Relaxed structures from a DFT study of Cr on Si's site at the C core of the Lomer edge dislocation in SiC (F-43m)

They can include metastable forms and reference structures, such as a clean host or a free molecule. Learned potentials proposed many of the starting structures, and made any amorphous part.

The defect in the dipole's cell (C280CrSi279, charge -1, net moment 3 μB), relaxed in r2SCAN:
560
Lattice="15.3561 -15.482 -1.5404 15.3562 15.482 1.5401 0 0 12.3218" pbc="T T T"
Si 15.325 -13.816 0
C 16.977 -12.721 0
C 13.928 -12.646 0
Si 15.75 -9.396 0
Si 18.831 -9.44 0
Si 12.738 -9.323 0
Si 9.729 -9.214 0
C 20.431 -8.353 0
C 14.276 -8.267 0
C 17.314 -8.304 0
C 8.187 -8.199 0
C 11.269 -8.211 0
Si 6.65 -5.165 0
Si 9.725 -5.165 0
Si 12.732 -5.075 0
Si 15.728 -4.99 0
Si 18.819 -4.945 0
Si 21.973 -4.869 0.002
Si 25.115 -4.869 0.002
C 8.188 -4.179 0
C 5.181 -4.061 0
C 11.194 -4.061 0
C 14.158 -3.908 0
C 17.204 -3.861 0
C 20.325 -3.789 0.003
C 26.763 -3.789 0.003
C 23.543 -3.747 -0.041
Si 7.039 -1.041 0
Si 9.336 -1.041 0
Si 4.184 -0.676 0
Si 12.191 -0.676 0
Si 1.137 -0.58 0.001
Si 15.238 -0.58 0.001
Si 18.335 -0.511 0.003
Si 28.753 -0.511 0.003
Si 21.501 -0.362 0.012
Si 25.587 -0.362 0.012
C 15.085 -14.9 1.541
Si 14.08 -11.563 1.541
Si 17.129 -11.629 1.541
C 18.763 -10.559 1.541
C 15.669 -10.488 1.541
C 12.678 -10.377 1.541
Si 8.188 -7.188 1.54
Si 11.271 -7.191 1.54
Si 14.286 -7.198 1.54
Si 17.326 -7.191 1.54
Si 20.438 -7.198 1.54
Si 23.544 -7.199 1.54
C 6.642 -6.18 1.54
C 9.733 -6.18 1.54
C 12.775 -6.121 1.54
C 15.784 -6.084 1.54
C 18.863 -6.075 1.54
C 21.985 -6.037 1.54
Si 8.188 -3.177 1.54
Si 5.255 -3.019 1.54
Si 11.12 -3.019 1.54
Si 14.028 -2.822 1.54
Si 17.069 -2.756 1.54
Si 20.212 -2.648 1.54
Si 26.877 -2.648 1.54
Cr 23.544 -2.413 1.541
C 9.601 -2.05 1.54
C 6.774 -2.05 1.54
C 3.94 -1.758 1.54
C 12.435 -1.758 1.54
C 15.441 -1.668 1.54
C 18.505 -1.606 1.54
C 28.583 -1.606 1.54
C 21.591 -1.422 1.541
C 25.497 -1.421 1.54
Si 6.239 1.438 1.54
Si 10.136 1.437 1.54
Si 3.055 1.601 1.54
Si 13.32 1.6 1.54
Si 16.407 1.666 1.54
Si 19.424 1.763 1.54
Si 27.664 1.763 1.54
Si 22.254 2.075 1.54
Si 24.833 2.074 1.54
C 8.187 2.41 1.54
C 4.785 2.657 1.54
C 11.59 2.657 1.54
C 14.754 2.76 1.54
C 17.804 2.836 1.54
C 20.699 3.044 1.54
C 26.388 3.043 1.54
C 23.544 3.315 1.54
Si 6.623 5.95 1.541
Si 9.752 5.95 1.541
Si 12.9 6.042 1.54
Si 15.981 6.085 1.54
Si 18.993 6.159 1.54
Si 22.003 6.268 1.54
C 8.188 7.112 1.541
C 11.3 7.129 1.54
C 14.417 7.177 1.54
C 17.455 7.215 1.54
C 20.462 7.271 1.54
Si 18.999 10.407 1.54
Si 12.912 10.536 1.541
Si 16.004 10.492 1.54
C 14.527 11.621 1.541
C 17.573 11.574 1.54
Si 15.322 -13.817 3.081
C 16.976 -12.722 3.081
C 13.926 -12.646 3.084
Si 15.75 -9.396 3.081
Si 18.831 -9.44 3.081
Si 12.738 -9.323 3.081
Si 9.728 -9.214 3.08
C 20.431 -8.353 3.081
C 14.276 -8.267 3.081
C 17.314 -8.304 3.081
C 8.187 -8.199 3.081
C 11.269 -8.211 3.081
Si 6.65 -5.165 3.081
Si 9.725 -5.165 3.081
Si 12.732 -5.075 3.081
Si 15.728 -4.99 3.081
Si 18.819 -4.945 3.08
Si 21.973 -4.869 3.079
Si 25.115 -4.87 3.079
C 8.187 -4.179 3.081
C 5.181 -4.061 3.081
C 11.194 -4.061 3.081
C 14.158 -3.908 3.081
C 17.204 -3.861 3.08
C 20.325 -3.789 3.078
C 26.763 -3.789 3.078
C 23.543 -3.747 3.122
Si 7.039 -1.041 3.081
Si 9.336 -1.041 3.081
Si 4.184 -0.676 3.081
Si 12.191 -0.676 3.081
Si 1.137 -0.58 3.08
Si 15.238 -0.58 3.08
Si 18.335 -0.511 3.078
Si 28.753 -0.511 3.078
Si 21.501 -0.362 3.069
Si 25.588 -0.361 3.069
C 5.903 0.378 3.081
C 10.472 0.378 3.081
C 2.809 0.518 3.081
C 13.566 0.517 3.081
C 16.647 0.582 3.082
C 19.728 0.692 3.089
C 27.359 0.692 3.089
C 22.717 1.056 3.079
C 24.37 1.055 3.078
Si 8.187 3.581 3.081
Si 4.911 3.764 3.081
Si 11.464 3.764 3.081
Si 14.603 3.853 3.081
Si 17.652 3.919 3.081
Si 20.608 4.093 3.08
Si 26.479 4.093 3.08
Si 23.544 4.278 3.08
C 6.598 4.785 3.081
C 9.777 4.785 3.081
C 12.968 4.922 3.081
C 16.063 4.994 3.081
C 19.053 5.105 3.081
C 22.014 5.264 3.081
C 25.074 5.264 3.08
Si 11.293 8.284 3.081
Si 14.405 8.29 3.081
Si 17.445 8.283 3.081
Si 20.46 8.291 3.081
C 9.747 9.445 3.081
C 12.868 9.407 3.081
C 15.947 9.398 3.081
C 18.956 9.361 3.081
Si 14.663 12.726 3.081
Si 17.703 12.66 3.081
C 16.291 13.814 3.081
C 15.073 -14.904 4.621
Si 14.078 -11.563 4.622
Si 17.127 -11.63 4.621
C 18.762 -10.56 4.621
C 15.668 -10.488 4.622
C 12.678 -10.377 4.621
Si 8.188 -7.188 4.621
Si 11.271 -7.191 4.621
Si 14.286 -7.198 4.621
Si 17.326 -7.192 4.621
Si 20.435 -7.203 4.622
Si 23.544 -7.203 4.621
C 6.641 -6.179 4.621
C 9.733 -6.18 4.621
C 12.775 -6.121 4.621
C 15.784 -6.084 4.621
C 18.863 -6.076 4.621
C 21.98 -6.044 4.623
Si 8.188 -3.176 4.621
Si 5.252 -3.018 4.621
Si 11.123 -3.018 4.621
Si 14.037 -2.822 4.62
Si 17.092 -2.758 4.619
Si 20.253 -2.668 4.614
Si 26.835 -2.668 4.614
Si 23.544 -2.548 4.603
C 9.603 -2.05 4.621
C 6.772 -2.05 4.621
C 3.934 -1.759 4.621
C 12.441 -1.759 4.621
C 15.458 -1.669 4.62
C 18.55 -1.609 4.619
C 28.538 -1.609 4.619
C 21.758 -1.478 4.616
C 25.33 -1.478 4.615
Si 6.238 1.437 4.621
Si 10.137 1.437 4.621
Si 3.054 1.6 4.621
Si 13.322 1.6 4.621
Si 16.41 1.665 4.622
Si 19.426 1.763 4.623
Si 27.662 1.763 4.623
Si 22.254 2.074 4.616
Si 24.833 2.074 4.616
C 8.187 2.41 4.621
C 4.784 2.657 4.621
C 11.591 2.656 4.621
C 14.756 2.76 4.622
C 17.806 2.835 4.624
C 20.7 3.044 4.621
C 26.388 3.044 4.621
C 23.544 3.314 4.62
Si 6.623 5.95 4.621
Si 9.752 5.95 4.621
Si 12.9 6.042 4.621
Si 15.981 6.086 4.621
Si 18.994 6.159 4.621
Si 22.003 6.268 4.621
C 8.188 7.112 4.621
C 11.3 7.129 4.621
C 14.417 7.178 4.621
C 17.456 7.215 4.621
C 20.462 7.271 4.621
Si 18.999 10.407 4.621
Si 12.912 10.537 4.621
Si 16.004 10.492 4.621
C 14.527 11.621 4.621
C 17.574 11.574 4.621
Si 15.317 -13.82 6.161
C 13.92 -12.651 6.161
C 16.972 -12.724 6.161
Si 15.75 -9.396 6.161
Si 18.829 -9.441 6.162
Si 12.737 -9.323 6.161
Si 9.728 -9.214 6.161
C 20.43 -8.355 6.162
C 14.276 -8.266 6.161
C 17.314 -8.304 6.161
C 8.187 -8.199 6.161
C 11.269 -8.211 6.161
Si 6.649 -5.165 6.161
Si 9.726 -5.165 6.161
Si 12.734 -5.074 6.161
Si 15.731 -4.989 6.161
Si 18.821 -4.948 6.16
Si 21.966 -4.881 6.157
Si 25.121 -4.881 6.157
C 8.187 -4.179 6.161
C 5.179 -4.061 6.161
C 11.195 -4.061 6.161
C 14.161 -3.907 6.161
C 17.212 -3.86 6.161
C 20.337 -3.791 6.16
C 26.751 -3.791 6.16
C 23.544 -3.693 6.165
Si 7.038 -1.04 6.161
Si 9.337 -1.04 6.161
Si 4.179 -0.677 6.161
Si 12.196 -0.677 6.161
Si 1.128 -0.582 6.161
Si 15.247 -0.582 6.161
Si 18.353 -0.516 6.16
Si 28.735 -0.516 6.159
Si 21.549 -0.371 6.156
Si 25.539 -0.371 6.156
C 5.9 0.377 6.161
C 10.475 0.377 6.161
C 2.803 0.516 6.161
C 13.572 0.516 6.161
C 16.659 0.578 6.161
C 19.755 0.675 6.161
C 27.333 0.675 6.161
C 22.724 1.063 6.161
C 24.363 1.063 6.16
Si 8.187 3.58 6.161
Si 4.91 3.764 6.161
Si 11.465 3.763 6.161
Si 14.604 3.852 6.162
Si 17.653 3.919 6.162
Si 20.609 4.094 6.161
Si 26.478 4.094 6.161
Si 23.544 4.278 6.16
C 6.597 4.785 6.161
C 9.778 4.784 6.161
C 12.969 4.922 6.161
C 16.064 4.994 6.162
C 19.054 5.105 6.161
C 22.014 5.264 6.161
C 25.073 5.264 6.161
Si 11.296 8.279 6.162
Si 14.405 8.29 6.161
Si 17.445 8.284 6.161
Si 20.46 8.291 6.161
C 9.751 9.438 6.164
C 12.868 9.406 6.161
C 15.947 9.398 6.162
C 18.956 9.361 6.161
Si 14.639 12.724 6.159
Si 17.694 12.66 6.161
C 16.274 13.813 6.16
C 15.073 -14.904 7.701
Si 14.078 -11.563 7.7
Si 17.127 -11.631 7.701
C 18.761 -10.561 7.701
C 15.667 -10.488 7.7
C 12.677 -10.377 7.701
Si 8.188 -7.188 7.701
Si 11.272 -7.191 7.701
Si 14.287 -7.198 7.701
Si 17.326 -7.192 7.701
Si 20.436 -7.203 7.701
Si 23.544 -7.205 7.701
C 6.641 -6.179 7.701
C 9.734 -6.179 7.701
C 12.776 -6.121 7.701
C 15.786 -6.083 7.701
C 18.866 -6.075 7.701
C 21.988 -6.036 7.701
Si 8.188 -3.176 7.701
Si 5.251 -3.018 7.701
Si 11.124 -3.018 7.701
Si 14.04 -2.822 7.701
Si 17.096 -2.759 7.701
Si 20.257 -2.669 7.701
Si 26.831 -2.669 7.701
Si 23.544 -2.54 7.701
C 9.603 -2.05 7.701
C 6.772 -2.05 7.701
C 3.932 -1.759 7.701
C 12.443 -1.759 7.701
C 15.461 -1.67 7.701
C 18.556 -1.611 7.701
C 28.532 -1.611 7.701
C 21.769 -1.481 7.701
C 25.319 -1.481 7.701
Si 6.237 1.437 7.701
Si 10.139 1.436 7.701
Si 3.05 1.599 7.701
Si 13.325 1.599 7.701
Si 16.415 1.662 7.701
Si 19.436 1.755 7.701
Si 27.652 1.756 7.701
Si 22.255 2.078 7.701
Si 24.833 2.078 7.701
C 8.187 2.409 7.701
C 4.782 2.656 7.701
C 11.592 2.656 7.701
C 14.759 2.758 7.701
C 17.812 2.831 7.701
C 20.701 3.044 7.701
C 26.387 3.044 7.701
C 23.544 3.316 7.701
Si 6.623 5.948 7.702
Si 9.752 5.948 7.702
Si 12.902 6.04 7.702
Si 15.981 6.086 7.702
Si 18.994 6.159 7.701
Si 22.003 6.268 7.701
C 8.188 7.11 7.702
C 11.301 7.127 7.703
C 14.417 7.178 7.702
C 17.456 7.215 7.702
C 20.462 7.271 7.701
Si 18.997 10.408 7.701
Si 12.91 10.534 7.7
Si 16 10.492 7.701
C 14.52 11.622 7.701
C 17.57 11.574 7.701
Si 15.322 -13.817 9.241
C 16.975 -12.722 9.241
C 13.926 -12.647 9.238
Si 15.75 -9.397 9.241
Si 18.83 -9.442 9.24
Si 12.738 -9.323 9.241
Si 9.729 -9.214 9.242
C 20.43 -8.355 9.24
C 14.276 -8.267 9.241
C 17.314 -8.304 9.241
C 8.187 -8.199 9.241
C 11.269 -8.211 9.241
Si 6.649 -5.165 9.242
Si 9.726 -5.165 9.242
Si 12.734 -5.074 9.242
Si 15.731 -4.989 9.242
Si 18.821 -4.948 9.243
Si 21.966 -4.881 9.245
Si 25.121 -4.881 9.245
C 8.187 -4.179 9.242
C 5.179 -4.061 9.242
C 11.195 -4.061 9.242
C 14.161 -3.907 9.242
C 17.212 -3.86 9.242
C 20.337 -3.791 9.242
C 26.751 -3.791 9.242
C 23.544 -3.693 9.237
Si 7.038 -1.04 9.242
Si 9.337 -1.04 9.242
Si 4.179 -0.677 9.242
Si 12.196 -0.677 9.242
Si 1.128 -0.582 9.242
Si 15.247 -0.582 9.242
Si 18.353 -0.516 9.243
Si 28.735 -0.516 9.243
Si 21.549 -0.371 9.246
Si 25.539 -0.371 9.246
C 5.9 0.377 9.242
C 10.475 0.377 9.242
C 2.803 0.516 9.242
C 13.572 0.516 9.242
C 16.659 0.578 9.242
C 19.755 0.675 9.241
C 27.333 0.675 9.241
C 22.724 1.063 9.242
C 24.363 1.063 9.242
Si 8.187 3.58 9.241
Si 4.91 3.763 9.241
Si 11.465 3.763 9.241
Si 14.605 3.851 9.241
Si 17.653 3.919 9.24
Si 20.609 4.094 9.242
Si 26.478 4.094 9.242
Si 23.544 4.278 9.243
C 6.597 4.783 9.241
C 9.778 4.783 9.241
C 12.97 4.92 9.241
C 16.064 4.994 9.241
C 19.054 5.105 9.241
C 22.014 5.264 9.242
C 25.073 5.264 9.242
Si 11.295 8.279 9.242
Si 14.405 8.29 9.242
Si 17.444 8.284 9.241
Si 20.459 8.291 9.242
C 9.744 9.446 9.242
C 12.865 9.407 9.242
C 15.945 9.399 9.241
C 18.955 9.361 9.242
Si 14.636 12.723 9.242
Si 17.692 12.66 9.242
C 16.27 13.812 9.242
C 15.085 -14.9 10.781
Si 14.079 -11.563 10.781
Si 17.128 -11.629 10.781
C 18.763 -10.559 10.781
C 15.669 -10.488 10.781
C 12.678 -10.377 10.781
Si 8.188 -7.188 10.782
Si 11.271 -7.191 10.782
Si 14.286 -7.198 10.781
Si 17.326 -7.192 10.781
Si 20.435 -7.203 10.78
Si 23.544 -7.203 10.782
C 6.641 -6.18 10.782
C 9.733 -6.18 10.782
C 12.775 -6.121 10.781
C 15.784 -6.084 10.781
C 18.863 -6.076 10.781
C 21.98 -6.044 10.779
Si 8.188 -3.176 10.782
Si 5.252 -3.018 10.782
Si 11.123 -3.018 10.782
Si 14.037 -2.822 10.782
Si 17.092 -2.758 10.784
Si 20.253 -2.668 10.788
Si 26.835 -2.668 10.788
Si 23.544 -2.549 10.799
C 9.603 -2.05 10.782
C 6.772 -2.05 10.782
C 3.934 -1.759 10.782
C 12.441 -1.759 10.782
C 15.458 -1.669 10.782
C 18.55 -1.609 10.783
C 28.538 -1.609 10.783
C 21.758 -1.478 10.787
C 25.33 -1.478 10.787
Si 6.238 1.437 10.782
Si 10.137 1.436 10.782
Si 3.053 1.6 10.782
Si 13.322 1.6 10.782
Si 16.41 1.665 10.781
Si 19.426 1.763 10.78
Si 27.662 1.763 10.78
Si 22.254 2.074 10.786
Si 24.833 2.074 10.786
C 8.187 2.41 10.782
C 4.784 2.656 10.782
C 11.591 2.656 10.782
C 14.756 2.759 10.781
C 17.806 2.835 10.779
C 20.7 3.044 10.781
C 26.388 3.044 10.781
C 23.544 3.314 10.783
Si 6.623 5.948 10.781
Si 9.752 5.948 10.781
Si 12.902 6.04 10.781
Si 15.981 6.085 10.781
Si 18.994 6.159 10.781
Si 22.003 6.268 10.782
C 8.188 7.11 10.781
C 11.301 7.127 10.78
C 14.417 7.177 10.781
C 17.455 7.215 10.781
C 20.462 7.271 10.781
Si 18.997 10.408 10.782
Si 12.91 10.534 10.783
Si 16 10.492 10.782
C 14.52 11.622 10.782
C 17.57 11.574 10.782
C 5.903 0.378 12.322
C 10.473 0.377 12.322
C 2.809 0.517 12.322
C 13.566 0.517 12.322
C 16.647 0.582 12.321
C 19.729 0.691 12.314
C 27.359 0.692 12.314
C 22.717 1.056 12.324
C 24.37 1.055 12.324
Si 8.187 3.581 12.322
Si 4.911 3.764 12.322
Si 11.464 3.764 12.322
Si 14.603 3.852 12.322
Si 17.652 3.919 12.321
Si 20.608 4.093 12.322
Si 26.479 4.093 12.322
Si 23.544 4.278 12.322
C 6.598 4.785 12.322
C 9.777 4.784 12.322
C 12.968 4.922 12.322
C 16.063 4.994 12.321
C 19.053 5.105 12.322
C 22.014 5.264 12.322
C 25.074 5.264 12.322
Si 11.296 8.279 12.321
Si 14.406 8.29 12.322
Si 17.445 8.283 12.322
Si 20.46 8.291 12.322
C 9.751 9.438 12.319
C 12.868 9.406 12.322
C 15.947 9.398 12.321
C 18.956 9.361 12.322
Si 14.639 12.724 12.324
Si 17.694 12.66 12.322
C 16.274 13.813 12.323
